Calculated properties

| crystal | symmetry | system | functional | remark | result |
|---|---|---|---|---|---|
| gas-phase reaction SiClI3 → SiClI + I2 | - | - | rev-vdW-DF2//PBE0-D3(BJ) | not checked against measurements | Δ_rH(298 K) 247.4 kJ mol⁻¹ |
| otherwise H-covered Si(001)-2×1 | - | reaction BCl3(g) → BCl2* + Cl* (dissociative adsorption; BCl2 goes to the Ge atom and Cl to the Si atom) at neighbouring atoms of two dimers in one row (bare Si and bare Ge), 2.36 nm² cell | r2SCAN+rVV10 | this method missed its lab check on barriers; no saddle was found | activation barrier relative to the start of the reaction pathway 0.00 eV |
| Ga-substituted 4H-SiC (P63mc, 2.78% of Si atoms replaced, dopant density 1.3×10²¹ cm⁻³) | - | periodic array of neutral dopants, site beside 4 C (hexagonal), at the undoped r2SCAN lattice, site symmetry 3m, no spin-orbit coupling | LAK on r2SCAN geometries | the same calculation in HSE06 missed its lab check; another form is close in energy, and other methods may prefer it | computed doping-induced band gap change between the host-like band edges -0.078 eV |
| CaCu5-type LaCu5 | P6/mmm | r2SCAN structure | HSE06 + Boltzmann transport with a constant mean free path | not checked against measurements | three-axis average of the transverse orbital MR at a field-mean free path product of 100 T nm 2.2 %; three-axis average of the transverse orbital MR at a field-mean free path product of 1000 T nm 54 %; longitudinal orbital magnetoresistance Δρ/ρ at Bℓ = 100 T nm, averaged over three axes 0.98 %; longitudinal orbital magnetoresistance Δρ/ρ at Bℓ = 1000 T nm, averaged over three axes 17 % |
| surface decomposition of AlFI* to AlF* + I* on the Al termination of Al3Ti(110) | - | - | RPBE//rev-vdW-DF2 | this method puts whole depositions too far uphill | reaction energy for separately adsorbed reactants and products 0.23 eV |
| gas-phase reaction InMe2(OiPr) + HF → InMeF(OiPr) + CH4 | - | - | ωB97M-V//PBE0-D3(BJ) | not checked against measurements; the barrier from the reactants' complex may be much higher | ΔH^‡ at 298 K for one step, referenced to isolated reactants 20.6 kJ mol⁻¹; single-step Gibbs energy of the transition state relative to separated reactants at 298 K and 1 bar 65 kJ mol⁻¹; single-step Gibbs energy of the transition state relative to separated reactants at 500 K and 1 bar 95 kJ mol⁻¹; single-step Gibbs energy of the transition state relative to separated reactants at 700 K and 1 bar 126 kJ mol⁻¹ |
| wet-chemical Si-Si bond oxidation by aqueous peracetic acid in a SiH2(OH)-SiH2OH cluster representing silicon | - | 3 further explicit waters, etchant at 1 mol/L, multistep oxidation | PBE0-D3(BJ)/SMD//B3LYP-D4 | this method missed its lab check | maximum Gibbs energy rise from the reactants or any minimum to a later transition state at 25 °C 60.7 kJ mol⁻¹; log10 of the reaction rate per bond in 1/s from the Eyring equation at 25 °C with 1 M etchant 2.2 |
| orthorhombic SrPtSn | Pnma | r2SCAN structure, axes b < a < c | r2SCAN with spin–orbit coupling + Boltzmann transport with a constant mean free path | not checked against measurements | three-axis average of the transverse orbital MR at a field-mean free path product of 100 T nm 2.1 %; three-axis average of the transverse orbital MR at a field-mean free path product of 1000 T nm 50 %; longitudinal orbital magnetoresistance Δρ/ρ at Bℓ = 100 T nm, averaged over three axes 0.75 %; longitudinal orbital magnetoresistance Δρ/ρ at Bℓ = 1000 T nm, averaged over three axes 17 % |
| isolated rhodium adatom on a two-layer pseudomorphic rhodium film on the (111) surface of iridium | - | - | transition-state theory on RPBE with PBEsol's prefactor | not checked against measurements; functionals disagree on its spin; the added element's arrangement is assumed | site-to-site jump frequency per path along the easiest direction at 25 °C 8.1e+08 s⁻¹; site-to-site jump frequency per path along the easiest direction at 100 °C 4.2e+09 s⁻¹; site-to-site jump frequency per path along the easiest direction at 250 °C 2.7e+10 s⁻¹; site-to-site jump frequency per path along the easiest direction at 400 °C 7.5e+10 s⁻¹ |
| TiI2* + H* → TiI* + HI* on the Si-terminated TiSi(210) surface (b < c < a) | - | - | harmonic transition-state theory on RPBE//rev-vdW-DF2 | no saddle, and the path may rise further | common logarithm of the rate constant of the forward reaction in s⁻¹ per site, at 200 °C and unit coverages -8.3; common logarithm of the rate constant of the forward reaction in s⁻¹ per site, at 300 °C and unit coverages -4.4; common logarithm of the rate constant of the forward reaction in s⁻¹ per site, at 400 °C and unit coverages -1.7; log10 k_b (s⁻¹ per site, unit coverages) at 300 °C 11.5 |
| gaseous SnH(NH2)2⁻ | - | singlet, anion of: diamidohydridotin | ωB97X-D3(BJ) | - | ZPVE 1.497 eV; lowest normal-mode frequency (harmonic) 167 cm^-1; highest harmonic frequency ω_max 3583 cm^-1 |
| gas-phase reaction GaMe3(OH2) → GaMe3 + H2O | - | - | PBE0-D3(BJ) | this method missed its lab check | reaction enthalpy for bond cleavage at 298 K 35.5 kJ mol⁻¹; reaction entropy at a temperature of 298 K and a pressure of 1 bar 125 J/(mol K) |